Simulation summary

## S diffusion along the coincidence interface of Cu(111) with N-terminated wurtzite AlN(000-1), 13:9 surface unit cells, twist angle 13.9°, in-plane strain in AlN of -2.2% and -2.2%
DFT (r2SCAN) results
remark: this method missed its lab check; an idealized interface; the cell's two interfaces act on each other across the thin layer
migration barrier of the S_Cu–V_Cu complex in the [-101] direction: 1.19 eV
migration barrier of the S_Cu–V_Cu complex in the [1-21] direction: 1.19 eV
S interstitial(cy) migration barrier along [-101]: 0.57 eV
S interstitial(cy) migration barrier along [1-21]: 0.57 eV